{"compound": "ThFe2CSi", "space_group": "Cmcm", "system": "neutral Th-on-Fe antisite, 30-atom cell, from the pure elements", "method": "DFT-PBEsol", "formation energy [eV]": 3.53}
{"compound": "cubic Rb2KScH6", "space_group": "Fm-3m", "method": "DFT-PBE", "volume [Å³/atom]": 19.4}
{"compound": "PbBrI", "space_group": "R3m", "system": "sheet, 2 layers", "method": "DFT-r2SCAN", "calculated smallest direct gap [eV]": 3.009}
{"compound": "Ga4Al2P3As3", "space_group": "P3m1", "system": "Ge substituting for P (site 3 of 3), 1 in 9", "method": "rSCAN", "remark": "doubtful", "net spin moment of the cell [μB]": 0.249, "largest spin moment on one atom [μB]": 0.019}
{"compound": "MoGe", "space_group": "P6/mmm", "method": "DFT-r2SCAN", "remark": "doubtful: it includes the strain energy of another functional's geometry", "formation energy [eV/atom]": 0.07}
{"compound": "trigonal ordered GaTe0.5Se0.5", "space_group": "P3m1", "method": "MACE-MPA-0+D3(BJ) (machine-learned potential)", "shear modulus (Hill average) [GPa]": 18.56, "Young's modulus (Hill average) [GPa]": 46.27, "elastic constant C11 [GPa]": 70.75, "elastic constant C12 [GPa]": 21.82, "elastic constant C13 [GPa]": 14.42, "elastic constant C33 [GPa]": 41.82}
{"compound": "stishovite (SiO2)", "space_group": "P42/mnm", "system": "B substituting for Si, 1 in 8", "method": "DFT-PBE", "remark": "doubtful: it includes the strain energy of another functional's geometry", "substitution energy [eV]": 4.72}
{"compound": "CaN2", "space_group": "I4/mmm", "system": "P substituting for N, 1 in 16", "method": "DFT-r2SCAN", "lattice constant a [Å]": 3.625, "lattice constant c [Å]": 6.087, "mean distance from the doped site to its nearest neighbour [Å]": 1.594, "change in volume per atom [%]": 4.741}
{"compound": "Zr3TaC4", "space_group": "Pm-3m", "system": "Hf substituting for Zr, 1 in 12", "method": "DFT-PBEsol", "lattice constant a [Å]": 4.599, "mean distance from the doped site to its 6 nearest neighbours [Å]": 2.288, "change in volume per atom [%]": -0.236}
{"compound": "cubic LiAg2Ge", "space_group": "Fm-3m", "system": "(110) face, t_film = 4.5 Å", "method": "DFT-PBE", "work function [eV]": 3.86}
{"compound": "orthorhombic MgSiN2", "space_group": "Pna21", "system": "Sb substituting for Si, 12.5% Sb", "method": "DFT-PBEsol", "net spin moment of the cell [μB]": 0.999, "largest spin moment on one atom [μB]": 0.176}
{"compound": "monoclinic NbAs2", "space_group": "C2/m", "method": "DFT (LDA)", "formation energy [eV/atom]": -0.61}